Computed values

the reaction SiHN(CH3)2* → N(CH3)2* + SiH* on Mo(321) by harmonic transition-state theory on r2SCAN+rVV10//rev-vdW-DF2 (remark: the same calculation in rev-vdW-DF2 missed its lab check on barriers; further bonds break past the saddle) → log10 of the forward rate constant in s⁻¹ (200 °C) 9.4, log10 of the forward rate constant in s⁻¹ (300 °C) 10.1, log10 of the forward rate constant in s⁻¹ (400 °C) 10.5, log10 of the backward rate constant in s⁻¹ (300 °C, per site at unit coverages) 2.6
Ir(111)-(2×2)-O (θ = 1/4, fcc sites), N atom (bonded to 3 C, and to Ir of the surface) of intact adsorbed NMe3, adsorbed at a surface density of 0.98 × 10¹⁴ per cm² by r2SCAN on r2SCAN+rVV10 geometries → Bader charge of N (ground state) -1.05 e, Bader charge of N (with the core hole, counting its charge) -1.09 e, adsorbate's gain of Bader electrons with the core hole (which overstates the charge transfer) 0.41
a-InZnO (In:Zn = 1:3), Zn atom (bonded to 4 O at 1.95 to 2.06 Å), melt-quench model no. 2, without defects by HSE06 on r2SCAN geometries (remark: such values missed their lab check; a learned potential made the glass) → quadrupole coupling C_Q of ⁶⁷Zn 23.1 MHz
monoclinic HfO2 [P2_1/c], H_i–Al_Hf, net charge -2 e by DFT (r2SCAN) (remark: such values missed their lab check, which had only other elements; the frozen core may make Hf's shifts 10 to 20% too large) → initial-state Hf 4f binding-energy shift from the perfect crystal (one atom 1.9 Å from the defect's centre) -0.47 eV, initial-state Hf 4f binding-energy shift from the perfect crystal (one atom 2.1 Å from the defect's centre) -0.55 eV, initial-state Hf 4f binding-energy shift from the perfect crystal (one atom 3.8 Å from the defect's centre) -0.43 eV, initial-state Hf 4f binding-energy shift from the perfect crystal (one atom 4.2 Å from the defect's centre) -0.65 eV
polar o-ZrO2 with 6.25% of the cations replaced by Ti, +3% biaxially strained (111) film, disorder represented by a single Zr30Ti2O64 SQS, concerted polarization flip via Pbcm as the oxygens pass between cations from one side of their plane to the other by r2SCAN+rVV10 (remark: not checked against measurements; the polar phase is strongly distorted) → switching barrier 168.4 meV per formula unit, energy of the reversed state relative to the start, with the dopants left in place 9.0 meV per formula unit, spontaneous polarization (half the charge switched along c) 80.2 μC/cm², spontaneous polarization (normal to the film) 45.2 μC/cm²
zinc-blende GaAs [F-43m], vacancy of As, net spin 0 μB at charge +1 and 1 μB at charge 0 by DFT (r2SCAN) (remark: one charge is never the lowest (negative U); the carrier changes its orbital on the way; such barriers missed their lab check, and real ones can be far lower) → Marcus capture barrier (electron capture at charge +1) 0.00 eV, classical capture barrier from the configuration-coordinate curves (hole capture at charge 0) 0.19 eV, Marcus capture barrier (hole capture at charge 0) 0.04 eV
Ru(tmm) adsorbed on Al-terminated RuAl(100), tmm: trimethylenemethane by rev-vdW-DF2 → shortest bond from adsorbate Ru to surface Al 2.41 Å, shortest bond from adsorbate Ru to surface Ru 2.78 Å, longest Ru-C bond length within the adsorbate 2.24 Å, C-C bond length within the adsorbate 1.44 Å
Sn-doped rutile TiO2 (6 Sn replacing Ti in 8 formula units), one quasirandom arrangement, vanishing stress tensor, sp. gr. Cm by HSE06 on r2SCAN+rVV10 geometries (remark: not checked against measurements) → calculated band gap 3.78 eV
the gas-phase ligand exchange Pt(MeCp)(CH3)3 + AlH(CH3)2 → PtH(MeCp)(CH3)2 + Al(CH3)3 by transition-state theory with Eckart tunneling on ωB97M-V//ωB97X-D3(BJ) (remark: not checked against measurements) → log10 of the rate constant in cm³ molecule⁻¹ s⁻¹ (100 °C, high-pressure limit) -21.9, log10 of the rate constant in cm³ molecule⁻¹ s⁻¹ (200 °C, high-pressure limit) -20.7, log10 of the rate constant in cm³ molecule⁻¹ s⁻¹ (300 °C, high-pressure limit) -19.9, log10 of the rate constant in cm³ molecule⁻¹ s⁻¹ (400 °C, high-pressure limit) -19.3
CH3NH2 adsorbate on PtSi(011) with Si termination, indexed with axes b < a < c by rev-vdW-DF2 (remark: this method missed its lab check on binding energies) → harmonic free energy of adsorption at 10 Pa (200 °C) -0.22 eV, harmonic free energy of adsorption at 10 Pa (300 °C) 0.02 eV, harmonic free energy of adsorption at 10 Pa (400 °C) 0.27 eV
monoclinic ZrO2(-111) with a bridging hydroxyl coverage of 4.5 OH/nm², reaction O-H* + SiCl4 → O-SiCl3* + HCl (first ligand exchange), 1.33 nm² supercell by r2SCAN+rVV10 (remark: not checked against measurements) → adsorption energy before reaction (negative if bound) -1.91 eV, reaction energy (from the separated reactants to the separated products) -1.13 eV, reaction energy (from the separated reactants to the separated products, at the best site found) -1.20 eV
Ni(CH2CHCH2)(CH2CHCH) adsorbed on the Si-terminated NiSi2(111) surface by r2SCAN+rVV10//rev-vdW-DF2 (remark: the same calculation in rev-vdW-DF2 missed its lab check) → formation energy (against Ni(s), CH4(g) and H2(g)) 5.30 eV
4H-SiC, v_Si–N_C, 4H polytype, charge 0, spin 3/2, on the hexagonal site of C and the quasi-cubic site of Si, about Cs symmetry, nucleus: C with 4 Si at 1.88 to 1.91 Å, 2.92 Å from the atom with the most spin, mean of 2 alike by PBEsol on HSE06 geometries (remark: a state with opposed spins is lower; not HSE06's ground state) → isotropic ¹³C hyperfine coupling a 6.12 MHz, axial ¹³C hyperfine coupling b (A∥ = a + 2b) 1.70 MHz, net spin on the atom (in its Voronoi cell) 0.049 electrons
amorphous In-Ga oxide (In:Ga = 2:1), O atom (neighbours Ga at 1.92 Å (which has 4 O), Ga at 1.93 Å (6 O), In at 2.23 Å (4 O), In at 2.62 Å (7 O); 2.34 Å from the defect) at an O vacancy (charge 0; the missing O was bonded to 2 In and 1 Ga; nearest metals In at 1.5 Å, In at 1.8 Å, Ga at 1.9 Å, Ga at 3.5 Å and In at 3.6 Å) by DFT (r2SCAN) (remark: such values missed their lab check; a learned potential made the glass) → quadrupole coupling C_Q of ¹⁷O 3.81 MHz, field-gradient asymmetry η 0.47
bixbyite Dy2O3, N_i by DFT (r2SCAN) → distance from the N atom to its nearest neighbour, O (charge +3) 1.30 Å, distance from the N atom to its nearest neighbour, O (charge +2) 1.36 Å
amorphous In-Zn oxide (In:Zn = 5:1), O atom (bonded to 2 In and 1 Zn; to 3 In and 1 Zn without the defect; 3.85 Å from the defect) at an O vacancy holding two H (charge 0; as two H on metals; the missing O was bonded to 4 In and 1 Zn; nearest metals Zn at 1.7 Å, In at 2.4 Å, In at 2.6 Å, In at 2.7 Å and In at 2.7 Å) by HSE06 on r2SCAN geometries (remark: such values missed their lab check; a learned potential made the glass) → quadrupole coupling C_Q of ¹⁷O 4.66 MHz
atomic N adsorbate on the NiSi (111) facet terminated by both Ni and Si, axes b < a < c, the most weakly bound atom of an adsorbed layer of 5.2 N atoms/nm² (4 per cell), with the others left on the surface, most stable site by rev-vdW-DF2 (remark: the layer reconstructs the surface, and other reconstructions may be lower) → largest displacement of a host atom (in the cell, from all its N atoms together) 1.74 Å, strain energy of the host lattice (in the cell, from all its N atoms together) 2.30 eV
the gas-phase dissociative electron attachment e⁻ + BMe3(NH3) → BMe2(NH3)⁻ (as loosely held pieces) + CH3 by ωB97M-V//ωB97X-D3(BJ) (remark: not checked against measurements) → thermochemical threshold energy at 0 K 4.62 eV
lanthanum- and aluminum-doped Pca2_1 HfO2 with the two dopants on 6.25% and 6.25% of the cation sites respectively and 3.12% of the O sites vacant for charge compensation, fully relaxed at zero stress, one Hf28La2Al2O62 special quasirandom structure, uniform switching path that exchanges the polar and spacer layers by r2SCAN+rVV10 (remark: the polar phase is strongly distorted; includes an atom's hop to another site) → mean travel of the anions relative to the cations 0.470 Å, effective charge of an anion over its travel -1.96 e
one Au atom on free-standing monolayer h-BN with a six-atom hole (one ring) whose 6 rim atoms each carry one H by rev-vdW-DF2 on r2SCAN+rVV10 geometries (remark: the same calculation in r2SCAN+rVV10 missed its lab check) → binding energy (at its deepest site, against the free atom, positive if bound) 0.47 eV, energy relative to the free atom (at the transition state for passing through) 0.20 eV, energy relative to an adatom on the pristine sheet (at its deepest site) -0.10 eV, energy relative to an adatom on the pristine sheet (at the transition state for passing through) 0.56 eV
amorphous InGaZnO4, Zn atom (bonded to 4 O; 3.88 Å from the defect) at interstitial H (charge -1; as a hydroxyl; nearest metals Zn at 2.5 Å, Zn at 2.5 Å, Ga at 2.7 Å, In at 2.9 Å and Ga at 3.0 Å) by HSE06 on r2SCAN geometries (remark: such values missed their lab check; a learned potential made the glass; it may ionize in a larger cell; metals trap two of the electrons, and in HSE06 such forms are almost never as stable as charge +1) → quadrupole coupling C_Q of ⁶⁷Zn -13.7 MHz
clean (001) surface of monoclinic WO3, ordered monolayer of the sulfonic acid C4H10O3S (R-SO3H → RSO3* + H*, R = butyl, H* on a surface anion), 3.69 × 10¹⁴ molecules/cm², 2 per cell by rev-vdW-DF2 (remark: this kind of calculation missed its lab check; such tilts were far too large; protons moved, so the layer isn't quite the equation's product) → mean tilt of the tails from the surface normal 41 degrees
Al substituting for Hf at the 180° domain wall on (010) in ferroelectric orthorhombic (Pca2_1) Hf0.5Zr0.5O2, with the tetragonal pattern reversed and the polar layers in register, which is locally Pbca, cations ordered in planes that alternate along c, at +1% biaxial strain across the polar axis, charge -1, defect at (0, 0, 0) of the non-polar parent's cell, one defect per 53 Å² of wall by r2SCAN on r2SCAN+rVV10 geometries (remark: not checked against measurements; uncorrected for its images' field, which can attract the wall) → binding energy to the wall (positive if they attract) 0.001 eV, size of its energy difference between the two domains 0.001 eV
bare Ru(0001), MoCl5 adsorbed on a full inhibitor layer of (dimethylamino)trimethylsilane (bound by SiMe3(NMe2) → SiC5H14N* + ½ H2; 1.9 per nm²), less one molecule per cell,, 1.57 nm² cell, gas at 10 Pa by transition-state theory on r2SCAN+rVV10 (remark: not checked against measurements; with estimated vibrations) → log10 of the equilibrium fractional coverage by the intact molecule, ignoring reactions (400 °C) 0.0